{"formula": "beta-Si3N4", "sg": "P63/m", "case": "As on Si's site, charge 0, spin 1/2, about Cs symmetry, nucleus: N with 2 Si at 1.75 Å and 1 As at 1.85 Å, 1.85 Å from the atom with the most spin", "xc": "HSE", "remark": "this charge is never the stable one", "net p spin on the atom (in its PAW sphere) [electrons]": 0.014}
{"formula": "m-HfO₂", "case": "C substitutional on O paired with a N substitutional on O, charge +2, spin 1/2, on the O site with 3 Hf at a mean 2.08 Å and the O site with 3 Hf at a mean 2.08 Å, about C1 symmetry, nucleus: O with 4 Hf at 2.11 to 2.32 Å, 3.52 Å from the atom with the most spin", "xc": "HSE", "net p spin on the atom (in its PAW sphere) [electrons]": 0.007}
{"formula": "alpha-quartz O₂Si", "case": "C substitutional on Si paired with a C substitutional on Si, charge +1, spin 1/2, about C1 symmetry, nucleus: O with 1 Si at 1.66 Å, with the most spin", "xc": "HSE", "net p spin on the atom (in its PAW sphere) [electrons]": 0.724}